revTPSS gives LaLuRu<sub>6</sub>Si<sub>4</sub> in #191 (under 4.5 GPa pressure) a N(E) within ~0.4 eV of E<sub>F</sub> of 0.788 states/eV per atom. DFT-PBE gives ScTa in #59 a N(E) within ~0.4 eV of E<sub>F</sub> of 0.988 states/eV per atom. DFT-PBEsol predicts that NbTiN2 in P-6 (on the lattice of NbRuN2) has a N(E) within ~0.4 eV of E<sub>F</sub> of 0.417 states/eV per atom. DFT-PBEsol predicts that NbO<sub>8</sub>TiV<sub>2</sub> in #71 has a N(E) within ~0.4 eV of E<sub>F</sub> of 0.468 states/eV per atom, a spin polarization around the Fermi energy of 85.93 % and a maximum spin magnetic moment on a single atom of 1.291 μ_B. DFT-PBEsol gives CdSnS2 in I4/mcm a N(E) within ~0.4 eV of E<sub>F</sub> of 0.342 states/eV per atom. WC predicts that Fe<sub>2</sub>MnNi<sub>5</sub>Pd<sub>4</sub> in #25 has a N(E) within ~0.4 eV of E<sub>F</sub> of 0.763 states/eV per atom, a spin polarization around the Fermi energy of -41.95 % and a maximum spin magnetic moment on a single atom of 3.658 μ_B. MS2 predicts that CN<sub>3</sub>Ti<sub>8</sub> in #21 has a N(E) within ~0.4 eV of E<sub>F</sub> of 0.492 states/eV per atom. DFT-PBEsol predicts that orthorhombic NiSiTi in #62 (-1.5% biaxial strain parallel to (010)) has a N(E) within ~0.4 eV of E<sub>F</sub> of 0.544 states/eV per atom, an elastic strain energy of 5.973 meV atom⁻¹ and a ⟨σ<sub>∥</sub>⟩ (tension positive) of -4.894 GPa. DFT-PBE predicts that Si<sub>8</sub>TaW<sub>3</sub> in #71 has a N(E) within ~0.4 eV of E<sub>F</sub> of 0.231 states/eV per atom. DFT-PBE gives CoCuRu in #156 a N(E) within ~0.4 eV of E<sub>F</sub> of 1.135 states/eV per atom and a maximum spin magnetic moment on a single atom of 1.342 μ_B. RPBE gives Ge<sub>6</sub>Ir<sub>6</sub>Nb in #191 a N(E) within ~0.4 eV of E<sub>F</sub> of 0.411 states/eV per atom. GFN1-xTB (tight binding) gives MoNbS<sub>8</sub>W<sub>2</sub> in #25 (+1% biaxial strain parallel to (010)) a N(E) within ~0.4 eV of E<sub>F</sub> of 0.305 states/eV per atom, an elastic strain energy of 2.231 meV atom⁻¹ and a ⟨σ<sub>∥</sub>⟩ (tension positive) of 1.867 GPa. DFT (LDA) gives Hf<sub>2</sub>O<sub>8</sub>TaW in #65 (remark: doubtful) a N(E) within ~0.4 eV of E<sub>F</sub> of 0.505 states/eV per atom. DFT-PBE gives ZrNbCN in P4mm (+3% biaxial strain in the (001) plane, other dimensions held) a N(E) within ~0.4 eV of E<sub>F</sub> of 0.415 states/eV per atom, an elastic strain energy of 41.07 meV atom⁻¹ and a ⟨σ<sub>∥</sub>⟩ (tension positive) of 17.18 GPa. DFT-PBEsol gives VSn3O8 in P2 a N(E) within ~0.4 eV of E<sub>F</sub> of 0.239 states/eV per atom, a spin polarization around the Fermi energy of 98.11 % and a maximum spin magnetic moment on a single atom of 0.943 μ_B. WC gives Ge<sub>5</sub>Pb in #12 (ε_[100] = +1.5%, uniaxial) a N(E) within ~0.4 eV of E<sub>F</sub> of 0.195 states/eV per atom and a uniaxial tensile stress (negative in compression) of 1.146 GPa. DFT (LDA) predicts that B<sub>12</sub>Sc in #225 has a N(E) within ~0.4 eV of E<sub>F</sub> of 0.080 states/eV per atom. WC gives O<sub>4</sub>TaV in #119 (ferromagnetic order) a N(E) within ~0.4 eV of E<sub>F</sub> of 0.460 states/eV per atom, a spin polarization around the Fermi energy of 89.92 % and a maximum spin magnetic moment on a single atom of 1.618 μ_B. vdW-DF-cx predicts that O<sub>4</sub>TiW in #31 (under 8 GPa pressure) has a N(E) within ~0.4 eV of E<sub>F</sub> of 0.402 states/eV per atom. DFT-PBE gives MoN<sub>6</sub>Nb<sub>2</sub>Ta<sub>2</sub>V in #174 (ε_[0001] = +3%, uniaxial) (remark: doubtful) a N(E) within ~0.4 eV of E<sub>F</sub> of 0.376 states/eV per atom. DFT-PBE predicts that vesignieite (BaCu<sub>3</sub>H<sub>2</sub>O<sub>10</sub>V<sub>2</sub>) in #12 (-1% biaxial strain parallel to (010)) has a N(E) within ~0.4 eV of E<sub>F</sub> of 0.414 states/eV per atom, an elastic strain energy of 0.857 meV atom⁻¹ and a ⟨σ<sub>∥</sub>⟩ (tension positive) of -1.438 GPa. PBE+D3(BJ) gives NbS<sub>8</sub>W<sub>3</sub> in #44 a N(E) within ~0.4 eV of E<sub>F</sub> of 0.230 states/eV per atom. DFT-PBE predicts that Mn2FeTe3 in R32 (-0.75% biaxial strain in the (0001) plane) has a N(E) within ~0.4 eV of E<sub>F</sub> of 1.013 states/eV per atom, a spin polarization around the Fermi energy of -39.65 %, a maximum spin magnetic moment on a single atom of 3.608 μ_B, an elastic strain energy of 0.562 meV atom⁻¹ and a ⟨σ<sub>∥</sub>⟩ (tension positive) of -0.597 GPa. DFT-PBEsol predicts that PtSb<sub>2</sub> in #205 (fixed PtBi<sub>2</sub> cell) has a N(E) within ~0.4 eV of E<sub>F</sub> of 0.277 states/eV per atom. DFT (LDA) predicts that InNaO in #123 has a N(E) within ~0.4 eV of E<sub>F</sub> of 0.226 states/eV per atom. DFT-PBEsol gives CIn<sub>2</sub>Pt<sub>10</sub>S in #47 (under 1.5 GPa pressure) a N(E) within ~0.4 eV of E<sub>F</sub> of 0.394 states/eV per atom. DFT-r2SCAN gives CdO<sub>3</sub>PbZn in #99 a N(E) within ~0.4 eV of E<sub>F</sub> of 0.046 states/eV per atom. DFT-PBE gives Pd3Ni5Si8 in Cm (+3% uniaxial strain along [001]) a N(E) within ~0.4 eV of E<sub>F</sub> of 0.326 states/eV per atom, an elastic strain energy of 4.227 meV atom⁻¹ and a uniaxial tensile stress (negative in compression) of 2.930 GPa. DFT-PBEsol gives ordered Zr<sub>0.125</sub>Ti<sub>0.875</sub>N in #12 (-1% biaxial strain parallel to (001)) a N(E) within ~0.4 eV of E<sub>F</sub> of 0.393 states/eV per atom, an elastic strain energy of 3.505 meV atom⁻¹ and a ⟨σ<sub>∥</sub>⟩ (tension positive) of -5.716 GPa. DFT-PBE predicts that CdHg<sub>3</sub>Mg<sub>2</sub>O<sub>6</sub> in #156 (remark: doubtful) has a N(E) within ~0.4 eV of E<sub>F</sub> of 0.069 states/eV per atom. rev-vdW-DF2 gives ordered Ga<sub>1.5</sub>Al<sub>1.5</sub>N<sub>2</sub>Sb in #156 (under 8 GPa pressure) a N(E) within ~0.4 eV of E<sub>F</sub> of 0.217 states/eV per atom. PBE+D3 gives C<sub>7</sub>GeSi<sub>8</sub> in #6 (ε_[010] = +1.5%, uniaxial) a N(E) within ~0.4 eV of E<sub>F</sub> of 0.068 states/eV per atom.